Simulation summary

At the HSE level, an oxygen vacancy near the a-Al2O3/β-Ga2O3(-201) interface (at a depth of 5.4 Å in amorphous Al2O3 from interface 2, 3-fold coordinated by Al) (remark: one site in one model; one charge is only metastable; not converged with the cell's size; a lower structure may be missing; this method missed its lab check; includes rebonding) shows a vertical level above valence band of β-Ga2O3 (charge +1 to +2) of 2.03 eV, a Franck-Condon relaxation energy in charge state +2 after the vertical transition from +1 of 2.75 eV and an offset ΔQ of the potential energy minima in the configuration coordinate diagram, +2/+1 of 11.9 amu^½ Å.